formula; symmetry; system; method; result
scandium tantalate (ScTaO4); Cmc21; uniaxial strain ε = -1.2% along [100]; DFT (r2SCAN); "total energy per atom referenced to zero strain 1.120 meV atom⁻¹; tension-positive uniaxial stress -2.233 GPa"
SiS2; P21/c; +1.5% biaxial strain in the (100) plane; r2SCAN+rVV10; "total energy per atom referenced to zero strain 2.057 meV atom⁻¹; mean in-plane stress (negative in compression) 0.924 GPa"
SnSi4; Cm; biaxial ε_∥ = -0.5%, (010) plane; WC; "total energy per atom referenced to zero strain 0.612 meV atom⁻¹; mean in-plane stress (negative in compression) -0.868 GPa"
GeSi2O6; C2; ε = +1.5% along [010], all other strain components zero; DFT (PBE); "total energy per atom referenced to zero strain 0.452 meV atom⁻¹; tension-positive uniaxial stress 1.163 GPa"
Hf5NbN6; C2/m; uniaxial strain ε = -1% along [100]; MACE-MPA-0 (machine-learned potential); "total energy per atom referenced to zero strain 1.184 meV atom⁻¹; tension-positive uniaxial stress -3.324 GPa"
Pb4SnS4Se; R3m; -0.8% biaxial strain in the (11-20) plane; SevenNet-l3i5 (machine-learned potential); "total energy per atom referenced to zero strain 0.941 meV atom⁻¹; mean in-plane stress (negative in compression) -0.700 GPa"
Ti3Sb; Pm-3n; uniaxial strain ε = -1.6% along [001]; SevenNet-0 (machine-learned potential); "total energy per atom referenced to zero strain 1.648 meV atom⁻¹; tension-positive uniaxial stress -1.828 GPa"
YScN2; P4/mmm; uniaxial strain ε = +1.6% along [110]; rSCAN; "total energy per atom referenced to zero strain 3.091 meV atom⁻¹; tension-positive uniaxial stress 4.798 GPa"
SnSi4Ge5; Cm; biaxial ε_∥ = +3.6%, (010) plane; DFT (PBE); "total energy per atom referenced to zero strain 27.07 meV atom⁻¹; mean in-plane stress (negative in compression) 4.843 GPa"
SnGe2Si2; R3m; biaxial ε_∥ = -3.6%, (0001) plane; GFN1-xTB (tight binding); "total energy per atom referenced to zero strain 21.52 meV atom⁻¹; mean in-plane stress (negative in compression) -3.576 GPa"
SrPbTi2O6; P4/mmm; biaxial ε_∥ = +1%, (001) plane; r2SCAN+rVV10; "total energy per atom referenced to zero strain 2.602 meV atom⁻¹; mean in-plane stress (negative in compression) 3.720 GPa"
CoNi3O4; Cmmm; uniaxial strain ε = +2% along [001]; rigid-ion Morse (force field); "total energy per atom referenced to zero strain 3.078 meV atom⁻¹; tension-positive uniaxial stress 5.245 GPa"